Computed values

Na3SbS4 (space group I-43m) (at 2 GPa) was studied in GLLB-SC, where its hole effective mass mh* harmonically averaged over directions equals 1.000 m₀.
Within DFT (r2SCAN), SiC (space group P3m1) (+3% uniaxial strain along [0001]) is found to have a hole effective mass mh* harmonically averaged over directions of 0.562 m₀. Experimentally, SiC (6H, P63mc) has a hole mass of 1 m_e (p-type, Hall measurements).
Within AM05, layered LiCoO2 (-1.5% biaxial strain in the (11-20) plane) (remark: doubtful) is found to have a hole effective mass mh* harmonically averaged over directions of 4.036 m₀.
ZrSiO4 (space group #216) was studied in optB88-vdW (remark: doubtful), where its hole effective mass mh* harmonically averaged over directions equals 2.051 m₀.